Simulation summary

formula & space group & system & functional & result \\
\hline
scandium manganese ruthenium silicide ScMnRuSi$_2$ & I-4m2, no. 119 & (100) face, 5.8 Å slab & r2SCAN+rVV10 & density of states within about 0.2 eV of the Fermi level 0.477 states/eV per atom; spin polarisation near the Fermi level 0.51 %; largest spin moment on one atom 3.677 μB \\
RuIrCo$_3$ intermetallic & Imm2, no. 44 & - & DFT-HSE06 & density of states within about 0.2 eV of the Fermi level 0.374 states/eV per atom; spin polarisation near the Fermi level -28.82 %; largest spin moment on one atom 2.186 μB \\
Rh$_2$NiIn$_3$ intermetallic & P-3m1, no. 164 & (10-10) face, 7.8 Å slab & DFT-HSE06 & density of states within about 0.2 eV of the Fermi level 0.325 states/eV per atom \\
SrNiCuSi & R3m & (11-20) surface, 6.1 Å film & optPBE-vdW & density of states within about 0.2 eV of the Fermi level 0.749 states/eV per atom \\